Calculated properties

When rhombohedral CrF₃O₃Rb₃ in R3, no. 146 (on the lattice of Rb3MoO3F3) is calculated with DFT-r2SCAN, the lowest q = 0 optical phonon frequency ν_opt (minus sign if imaginary) is 61.72 cm-1.

We ran HSE06+D3(BJ) on triclinic C₂ClNO in P1̄, no. 2 and found that its lowest q = 0 optical phonon frequency ν_opt (minus sign if imaginary) is 48.02 cm-1.

We ran DFT-PBEsol on InAl6Sb3As4 in C2/m (at 8 GPa) and found that its lowest q = 0 optical phonon frequency ν_opt (minus sign if imaginary) is 49.29 cm-1.

We ran PET-MAD-S 1.6 (machine-learned potential) on wurtzite AsGa in P6₃mc, no. 186 (+6.75% shear strain between [0001] and [11-20]) and found that its lowest q = 0 optical phonon frequency ν_opt (minus sign if imaginary) is 63.61 cm-1.